Compound, Symmetry, Case, experiment, Theory, Remark, Result
Pb₄CdS₅(001) slab, #71, film 10.3 angstroms in thickness, -, GGA-PBEsol, -, E_vac − EF 4.26 eV
SrCa₂In₂As₄, #12, -, -, M06-2X, -, theoretical band-gap energy 3.09 eV
In₄GaAs₃Sb₂(010) slab, #8, film 4.4 angstroms in thickness, -, N12-SX, -, theoretical band-gap energy 1.95 eV
Mn₆Ge₂P(101̄0) slab, #189, film 5.5 angstroms in thickness, -, r2SCAN meta-GGA, -, theoretical band-gap energy 0.00 eV
3R-silver gallium oxide, -, "Pb-for-Ga substitution, sublattice concentration 1/13", -, HSE06 hybrid DFT, doubtful: it includes the strain energy of another functional's geometry, ΔE_sub 4.52 eV
tin telluride, #62, "Ge-for-Sn substitution, sublattice concentration 1/16", -, PET-MAD-S 1.6 (machine-learned potential), doubtful: it includes the strain energy of another functional's geometry, ΔE_sub 0.56 eV
Cs2CaCl2I2, I4/mmm, "(100) surface, 10.8 Å film", -, HSE06 hybrid DFT, -, surface energy per unit area 0.17 J/m^2
hcp barium(0001) slab, -, film 14.2 angstroms in thickness, Ba (Im-3m): work function 2.5 eV (value at 0 K), r2SCAN meta-GGA, -, E_vac − EF 2.32 eV
TiV2Se6, C2/m, "sheet, 1 layer", -, PBEsol+DMFT, -, theoretical band-gap energy 0.00 eV
Ti₂Mo₂CN₃, #156, "Sn-for-Ti substitution (next to 3 C and 3 N), sublattice concentration 1/8", -, HISS, -, largest local spin magnetic moment μ_spin 1.134 μ_B
Sr4In2Au6SnGe7, I-42m, -, -, r2SCAN meta-GGA, -, theoretical band-gap energy 0.00 eV
MgZnSe₂(010) slab, #26, film 7.1 angstroms in thickness, -, HSEsol, -, conduction band minimum below the vacuum level 3.33 eV